First-principles data

## MnCoB<sub>2</sub> (Pmc2<sub>1</sub>), under 6 GPa
HISS results
remark: doubtful
average volume per atom: 8.5 Å^3/atom

## MnAl (P4/mmm), -2.25% uniaxial strain parallel to [001]
r²SCAN results
magnetic moment per atom: 1.32 μB per atom

## AlB<sub>3</sub>P<sub>3</sub>As (Cm)
PET-OMat-S (machine-learned potential) results
average volume per atom: 14.5 Å^3/atom

## ZrMoSi<sub>2</sub>C<sub>4</sub> (P3m1), P3m1 ordered phase, 40% dissimilar pairs
r²SCAN results
a: 3.227 Å
unit-cell edge length c: 11.07 Å
ρ: 4.848 g/cm³
mean nearest-neighbour distance: 1.949 Å

## Mn<sub>2</sub>Ge (P6<sub>3</sub>/mmc), ferromagnetic order
WC results
magnetic moment per atom: 1.32 μB per atom

## BaSrSnO<sub>4</sub> (Cmc2<sub>1</sub>)
SevenNet-0 (machine-learned potential) results
average volume per atom: 16.3 Å^3/atom

## V<sub>2</sub>P (I4/mcm)
PBEsol results
density of states within about 0.2 eV of the Fermi energy: 0.984 states/eV per atom

## RbCoO6Br (P312)
MACE-MPA-0 (machine-learned potential) results
Hill shear modulus: 24.19 GPa
Young's modulus (Voigt–Reuss–Hill average): 64.07 GPa
C11: 137.8 GPa
C12: 66.85 GPa
C13: 24.56 GPa
C33: 78.09 GPa

## PdSnSe<sub>4</sub> (C2/m), starting from the P-1 structure
PBE0 results
computed bandgap energy: 0.89 eV

## SrNiSi<sub>2</sub> (Cmcm), lattice fixed to that of SrNiGe<sub>2</sub>
r²SCAN results
mean nearest-neighbour distance: 2.599 Å
Si-site bond distance averaged over the first neighbor shell: 2.460 Å

## Al<sub>2</sub>MoC<sub>2</sub> (P-6m2)
BEEF-vdW results
average volume per atom: 11.9 Å^3/atom

## Mg<sub>6</sub>SnO<sub>8</sub> (Fm-3m), +0.75% (001) biaxial strain
r²SCAN results
elastic strain energy: 0.789 meV per atom
mean in-plane stress (negative in compression): 1.913 GPa

## Sb<sub>2</sub>Te<sub>3</sub> (R-3m)
r²SCAN+D3(BJ) results
average volume per atom: 31.5 Å^3/atom

## MoZrCN (P4mm)
OFR2 results
average volume per atom: 11.3 Å^3/atom

## Cu<sub>8</sub>Sn<sub>3</sub> (C2/m)
PBEsol results
Cu-site bond length averaged over the 12 nearest neighbours: 2.718 Å

## N (P6<sub>3</sub>/mmc), -2% (0001) biaxial strain
PBEsol+D3 results
remark: doubtful
hole effective mass m<sub>h</sub>* harmonically averaged over directions: 3.451 m_e

## AlAgF<sub>6</sub> (R-3), -3% uniaxial strain parallel to [0001]
r²SCAN results
a: 4.971 Å
unit-cell edge length c: 13.13 Å
ρ: 4.412 g/cm³
mean nearest-neighbour distance: 1.840 Å
minimum distance from F to its nearest neighbors: 1.804 Å
maximum distance from F to its first-shell neighbors: 1.804 Å

## PtNiGeSi (P4mm)
PBEsol results
E<sub>f</sub>: -0.41 eV atom⁻¹

## Ir<sub>5</sub>Ni<sub>4</sub> (I4/mmm), lattice fixed to that of Co<sub>5</sub>Ni<sub>4</sub>
PBEsol results
density of states within about 0.2 eV of the Fermi energy: 1.298 states/eV per atom

## ordered InAs<sub>0.875</sub>Sb<sub>0.125</sub> (P-4m2)
PET-OMAD-S (machine-learned potential) results
E<sub>f</sub>: -0.18 eV atom⁻¹

## Ba<sub>2</sub>InBi<sub>5</sub> (I4mm)
PBEsol results
ρ: 9.219 g/cm³
mean nearest-neighbour distance: 3.400 Å
a: 7.080 Å
unit-cell edge length c: 10.31 Å
In-site bond length averaged over the 4 nearest neighbours: 3.316 Å

## Sn<sub>3</sub>S<sub>4</sub>Te<sub>2</sub> (P3m1), lattice fixed to that of Zr<sub>3</sub>S<sub>4</sub>Te<sub>2</sub>
LDA results
density of states within about 0.2 eV of the Fermi energy: 0.277 states/eV per atom

## Ni<sub>2</sub>CuIn<sub>4</sub> (R-3m)
HSE06 results
density of states within about 0.2 eV of the Fermi energy: 0.385 states/eV per atom

## Ga2NP (Pmn21)
HSE06 results
E<sub>f</sub>: -0.31 eV atom⁻¹

## TaCu (P4/mmm)
PBEsol results
density of states within about 0.2 eV of the Fermi energy: 0.858 states/eV per atom
energy per atom referenced to the CsCl-type structure: -66.95 meV per atom

## Ta<sub>4</sub>Co<sub>3</sub>Ir<sub>3</sub>Al<sub>6</sub> (C2)
PBEsol results
E<sub>f</sub>: -0.34 eV atom⁻¹

## CuTl<sub>5</sub> (P4/mmm)
HSE06 results
computed bandgap energy: 0.00 eV

## WMo2S6, sheet
HSE06 results
computed smallest direct gap: 2.127 eV
hole effective mass m<sub>h</sub>* harmonically averaged over directions: 0.471 m_e

## HfWSi2C4 (P3m1), P3m1 order with 30% unlike pairs
vdW-DF2 results
density of states within about 0.4 eV of the Fermi energy: 0.331 states/eV per atom

## MgSn2Cl6 (C2/m)
HSE06 results
remark: doubtful: it includes the strain energy of another functional's geometry
E<sub>f</sub>: -1.30 eV atom⁻¹

## MnPt<sub>2</sub>Cd (P4/mmm)
HISS results
average volume per atom: 16.1 Å^3/atom

## HfTa<sub>2</sub>Mn<sub>3</sub> (I4/mmm), I4/mmm ordered phase, 67% dissimilar pairs
MS-PBEl results
remark: doubtful: it includes the strain energy of another functional's geometry
relative energy E<sub>rel</sub> (reference: P4/mmm ordering): 4.750 meV per atom